Computed values

Cu4Ag2Al9 in P-1
functional: WC
remark: doubtful: it includes the strain energy of another functional's geometry
energy relative to the C2 order: 0.133 meV/atom